DFT results

* a-InGaZnO4 at a low density of 5.53 g/cm³, O atom (bonded to 2 In and 1 Zn at 1.89 to 2.05 Å), defect-free, quenched sample 6: LAK on r2SCAN geometries (remark: such values missed their lab check; a learned potential made the glass) C_Q (e²qQ/h) of ¹⁷O 4.45 MHz